clean Si0.75Ge0.25(001)-2×1, band of the Ge-H stretch of GeH3 bonded to Si (one mode per cell) at the reacting site after the step GeH4(g) → GeH3* + H* (at the two atoms of one dimer (bare Si and bare Si)), 2.4 nm² cell
functional: rev-vdW-DF2
remark: not checked against measurements; the product may have lower forms
integrated IR absorption intensity per cell, polarised along the surface normal: 35 km/mol

gas-phase reaction ZnCl(StBu) → ZnCl(SH) + Me2C=CH2
functional: transition-state theory on ωB97M(2)//PBE0-D3(BJ)
remark: not checked against measurements
base-10 logarithm of the high-pressure limiting rate constant (in s⁻¹) at 200 °C: -11.1
base-10 logarithm of the high-pressure limiting rate constant (in s⁻¹) at 300 °C: -6.6
base-10 logarithm of the high-pressure limiting rate constant (in s⁻¹) at 400 °C: -3.4

clean (110) surface of molybdenum, MoO2Cl2 adsorbed on a full inhibitor layer of isopropanol (bound by iPrOH → C3H7O* + ½ H2; 3.9 per nm²), 1.54 nm² cell
functional: transition-state theory on r2SCAN+rVV10
remark: not checked against measurements; with estimated vibrations
activation energy of non-dissociative desorption at 400 °C (Arrhenius): 1.04 eV
base-10 logarithm of the Arrhenius A factor for non-dissociative desorption in s⁻¹ at 400 °C: 18.2
log10 of the first-order rate constant for molecular desorption in s⁻¹ at 250 °C: 8.1
log10 of the first-order rate constant for molecular desorption in s⁻¹ at 400 °C: 10.4
log10 of the first-order rate constant for molecular desorption in s⁻¹ at 550 °C: 11.8

gaseous AlMe(SMe), name: (methanethiolato)(methyl)aluminium
functional: ωB97M-V//ωB97X-D3(BJ)
Al(3s) character of the attached electron's orbital at the anion's equilibrium geometry: 38 %
Al(3p) character of the attached electron's orbital at the anion's equilibrium geometry: 32 %
S(3p) character of the attached electron's orbital at the anion's equilibrium geometry: 9 %
C(2p) character of the attached electron's orbital at the anion's equilibrium geometry: 8 %
fraction of the relaxed anion's excess-electron orbital outside the occupied free-atom shells: 8 %
root-mean-square radius of the excess electron's orbital at the optimized anion geometry: 2.2 Å

[Cu(HO₂)₂(H₂O)₃] (solvent: water), square pyramidal, doublet, ligand bound by 2 O, protonated at O ×2; ligand, in any protonation state: peroxide
functional: B3LYP-D4/C-PCM with 12 explicit outer waters
mean Cu–O_ligand bond distance: 1.964 Å
⟨r(Cu–OH2)⟩: 2.151 Å
number of H-bonds donated by the solute to the outer waters: 6
H-bond count with outer waters (solute as acceptor): 6

Si, Cr_{Si}, charge 0, spin 1, about Td symmetry, nucleus: Si with 4 Si at 2.35 to 2.36 Å, 3.87 Å from the atom with the most spin, mean of 12 alike
functional: HSE06
remark: may be spin-contaminated; the isotropic part lacks core polarization
eigenvalue of A(²⁹Si) closest to zero: -6.28 MHz
²⁹Si A-tensor principal component of second-largest magnitude: -7.01 MHz
²⁹Si principal hyperfine coupling constant of largest magnitude: -7.37 MHz

pristine α-Al₂O₃(0001), surface Al atom (bonded to 3 O, and to O of the adsorbate; 0.2 Å above the adsorbate-free surface's top heavy atom) beside reacted SiMe3(OMe) (split into C3H9OSi (on Al and O) and CH3 (on Al)), coverage 0.73 per nm²
functional: PBEsol ΔSCF on r2SCAN+rVV10 geometries
remark: its lab check passed, but had no case like this; its calibration, in a metal, may not carry over; other products may be lower
E_B(Al 2p3/2) (adsorbate-free surface E_vac = 0, calibrated to one experimental line): 78.40 eV

alpha-quartz SiO₂ [P3₂21], F_{O}–Mg_{Si} complex, charge -1, C1 symmetry, atom: the defect's F, with 1 Si and 1 Mg as neighbours
functional: PBEsol at r2SCAN's lattice
ω_E (stiffest axis, all other atoms clamped): 654 cm⁻¹

bare TiN(100), reaction MoCp2H2 → C10H11Mo* + H* (by C-H scission, with the H going to the surface's N; MoCp2H2 = bis(cyclopentadienyl)dihydridomolybdenum), 1.16 nm² cell
functional: rev-vdW-DF2//r2SCAN+rVV10
remark: not checked against measurements
reaction energy from the separated reactants to the adsorbed products: -0.74 eV

intralayer interstitial Pd in free-standing monolayer WSe₂ (2H phase)
functional: dielectric-dependent range-separated hybrid r2SCAN
remark: the same atoms are lower as another defect; a charge is only barely stable; such values missed their lab check
(+2/+1) level relative to the valence band maximum: 0.04 eV
(+2/+1) level's depth below the conduction band minimum: 2.53 eV
ε(+2/+1) − E_vac: -5.72 eV
(0/−1) level relative to the valence band maximum: 1.87 eV
(0/−1) level's depth below the conduction band minimum: 0.70 eV
ε(0/-1) − E_vac: -3.89 eV

single Zr adatom on a free-standing pristine 1T-SnS₂ monolayer
functional: r2SCAN+rVV10
remark: this method missed its lab check; may not be converged
E_sheet + E_free atom − E_sheet+atom at the most stable site: 8.36 eV
saddle-point energy for permeation relative to the free atom: -4.59 eV
energy of the Zr atom at its global minimum site, bulk Zr as reference: -2.40 eV
energy change on moving one Zr atom from the bulk to the transition state for crossing the sheet: 1.37 eV

β-Si₃N₄(0001) termination carrying 6.0 NH₂ + 6.0 NH per nm², N atom (in H4NSi; bonded to 2 H and Si; accepting an H bond from N) of the adsorbed product of the step N-SiH2I* + NH3 → N-SiH2(NH2)* + HI (earlier: SiH2I2 binds at N-H and loses I as HI), coverage 0.67 per nm²
functional: HSE06 ΔSCF on r2SCAN+rVV10 geometries
remark: not checked against measurements; the product may have lower forms
ΔE_B(N 1s) relative to N bound to 3 H in NH₃(g): -2.28 eV

underdense amorphous InGaZnO₄ of density 5.53 g/cm³, O atom (neighbours Zn at 2.01 Å (which has 4 O), Zn at 2.10 Å (4 O), In at 2.13 Å (4 O), In at 2.28 Å (6 O); 2.85 Å from the defect) at an O vacancy (charge 0; the missing O was bonded to 1 In, 1 Ga and 2 Zn; nearest metals Ga at 1.6 Å, Zn at 1.8 Å, In at 2.2 Å, Zn at 2.6 Å and Ga at 3.5 Å)
functional: r2SCAN ΔSCF
remark: not checked against measurements; a learned potential made the glass
oxygen 1s core-level binding energy minus its mean value in the film without defects: 0.12 eV

pristine tungsten (100) surface, one impact of a neutral 15 eV He atom, incident along the normal, on a line that passes 1.46 Å from W at the top and 1.59 Å from W at the top, slab at 0 K, depths below the host's highest atom, negative above it
functional: r2SCAN molecular dynamics
remark: one trajectory, not a mean
depth of the impinging particle after 17.8 fs of simulation time: 0.65 Å
depth of the impinging particle after 18.4 fs of simulation time: 0.67 Å
depth of the impinging particle after 37 fs of simulation time: 1.70 Å
depth of the impinging particle after 56.4 fs of simulation time: 0.66 Å
depth of the impinging particle after 70.9 fs of simulation time: -0.95 Å
depth of the impinging particle after 84.9 fs of simulation time: -3.42 Å

Au₂Pb [Fd-3m], r2SCAN structure
functional: r2SCAN
⟨v_F⟩: 6.00 ×10⁵ m/s

reaction of GeCl₂(OH)–OGeH₃ (model compound for GeO₂) with HF and the H₃O⁺ ion that cleaves the Ge–O linkage in water, 3 further explicit waters, etchant at 1 mol/L, its parts already together, associative path
functional: ωB97M-V/SMD//B3LYP-D4
remark: this method missed its lab check; in ωB97M-V/SMD it lies below a neighboring minimum, so is no barrier from that side
relative Gibbs energy of TS2 (hydrogen transfer, 25 °C, separated reactants as zero): 24.8 kJ/mol

RuSb [Pnma], (101) top surface, current in that plane and perpendicular to [010], single crystal with fully diffuse surfaces
functional: r2SCAN + a Boltzmann size-effect model
remark: not checked against measurements; its bulk resistivity comes from a calculation that missed its lab check
square-wire resistivity at 295 K and 5 nm linewidth: 107 μΩ cm
square-wire resistivity at 295 K and 10 nm linewidth: 94.7 μΩ cm
square-wire resistivity at 295 K and 20 nm linewidth: 88.5 μΩ cm

the aqueous cleavage of the Si-O bond of Si(OSiH3)2F-OSiH3 (a cluster model of SiO2) by HF, 3 further explicit waters, etchant at 1 mol/L, associative path
functional: B3LYP-D4/C-PCM
remark: this method missed its lab check
ΔG at 25 °C from the lower to the upper of the two points defining the ωB97M-V barrier: 61.2 kJ/mol

CCHCHCHCC(ads) → CCHCCHCC(ads) + H(ads) on the Ru(10-15) surface
functional: RPBE//rev-vdW-DF2
remark: not checked against measurements
ΔE of reaction with adsorbates at infinite separation: 0.67 eV

wurtzite GaN with In on 16.7% of the cation sites, (0001) film at -1% biaxial strain, one quasi-random Ga40In8N48 cell
functional: LDA
remark: not checked against measurements
squared thickness-mode coupling factor k_t²: 1.6 %

non-crystalline In–Ga–Zn oxide with [In]:[Ga]:[Zn] = 1:3:2, O atom (bonded to 1 In and 2 Ga at 1.84 to 2.11 Å), defect-free, quenched sample 1
functional: HSE06 on r2SCAN geometries
remark: such values missed their lab check; a learned potential made the glass
¹⁷O quadrupolar coupling constant C_Q: 5.24 MHz

InP, Nb_{In}, neutral, 2 unpaired electrons, 1e20 defects/cm³
functional: PBEsol (partly with r2SCAN force constants) + T-matrix and Boltzmann transport
remark: the same calculation in r2SCAN missed its lab check; leaves out scattering by the defect's spin or reorientation; from a small supercell, whose images affect the defect strongly
lattice contribution to thermal conductivity at 300 K including boundary scattering with L_b = 20 nm: 3.89 W/(m K)
lattice contribution to thermal conductivity at 300 K including boundary scattering with L_b = 100 nm: 8.77 W/(m K)
lattice contribution to thermal conductivity at 300 K including boundary scattering with L_b = 1000 nm: 18.2 W/(m K)

crystalline germanium (Fd-3m) with 6.8×10²⁰ cm⁻³ of tin impurities occupying 1.56% of the lattice sites, periodic array of neutral dopants, at the undoped r2SCAN lattice, no spin-orbit coupling, conduction band edge taken at L
functional: r2SCAN
remark: not checked against measurements
rms electron–defect scattering matrix element of the dopant multiplied by supercell volume Ω, for q = 0.96 Å⁻¹ at 0.02 eV from the conduction band edge: 59 eV Å³

InGaZnO4 (R3m) with Hf on 25% of the Zn sites (3.1×10²¹ cm⁻³), crystal with Ga and Zn in separate layers, periodic array of neutral dopants, at the undoped r2SCAN lattice, no spin-orbit coupling
functional: LAK on r2SCAN geometries
remark: not checked against measurements; the Fermi level is uncertain
E_F − E_CBM: 2.517 eV

the reaction CHCHCHCHCH* + O* → CHCHCCHCH* + OH* on Ni(111)
functional: RPBE//rev-vdW-DF2
remark: not checked against measurements
ΔE of reaction with adsorbates at infinite separation: 0.02 eV

monoclinic ZrO₂(-111) with a bridging hydroxyl coverage of 4.5 OH/nm², reaction O-H* + SiMe3(NMe2) → O-SiMe3* + HNMe2 (first ligand exchange), 1.33 nm² cell
functional: r2SCAN+rVV10
remark: not checked against measurements
adsorption energy before reaction (negative if bound): -0.88 eV
reaction energy from separated reactants to separated products: -1.01 eV
ΔE_rxn from the separated reactants to the adsorbed products, prior to desorption: -1.48 eV
energy cost of desorbing the gaseous product from the surface: 0.47 eV

interstitial B at the Σ5 (310)[001] symmetric tilt grain boundary in θ-CuAl2, one solute atom per 0.91 nm²
functional: r2SCAN
remark: not checked against measurements
free-surface minus interface segregation energy per solute atom (Rice-Wang, negative = embrittling), with the most stable site on either fracture surface: -0.21 eV
change in the Griffith work of interfacial separation due to the solute (most stable site on either fracture surface): -0.04 J/m^2
ΔE_seg,surf vs interstitial site in bulk CuAl₂, most stable site on either fracture surface, negative if bound: -0.52 eV

wurtzite Al₀.₇₅Sc₀.₂₅N with zirconium substituted on 6.25% of cation sites and a compensating cation-vacancy concentration of 2.08% of cation sites, (0001) film at -2% biaxial strain, one quasi-random Al32Sc12Zr3N48 cell
functional: r2SCAN
remark: not checked against measurements
√(C_33^D/ρ): 8.90 km/s

NbN [P-6m2], aluminum diffusing by the vacancy mechanism, on Nb's site, paired with a vacancy of Nb
functional: optB86b-vdW on r2SCAN geometries
remark: not checked against measurements
impurity–vacancy binding energy (positive if attractive): 0.57 eV

Si4O5N2 on Si(001), Si dangling bond (backed by three Si, a model of the Pb1 centre) near the interface, 1.0 Å into the Si from interface 2, total charge -1, reaction: Si-H + H in a bond of the channel → bare Si + H2
functional: HISS
remark: one path at one site in one model; the bonds that change differ from those named; the same calculation in HSE06 missed its lab check
energy of the initial state relative to the neutral dangling bond alone, H2 in the gas and an electron at the conduction edge of Si: -0.56 eV
energy of the transition state relative to the neutral dangling bond alone, H2 in the gas and an electron at the conduction edge of Si: 1.12 eV
energy of the final state relative to the neutral dangling bond alone, H2 in the gas and an electron at the conduction edge of Si: 0.48 eV

gaseous SbHCl, name: chlorohydridoantimony
functional: ωB97X-D3(BJ)
harmonic wave number ν̃ of vibration 1 of 3 in order of increasing energy: 384 cm⁻¹
harmonic wave number ν̃ of vibration 2 of 3 in order of increasing energy: 658 cm⁻¹
harmonic wave number ν̃ of vibration 3 of 3 in order of increasing energy: 1994 cm⁻¹

polar orthorhombic (Pca21) Hf0.75Zr0.25O2 with Sr on 3.12% of the cation sites and compensating vacancies on 1.56% of the O sites, stress-free, one quasi-random Hf23Zr8SrO63 cell
functional: HSE06
direction-averaged clamped-strain static permittivity: 21.9
ε_11^S (static, a = long axis): 19.4
κ along b (static, fixed strain): 23.0
κ along the polar axis c (static, fixed strain): 23.3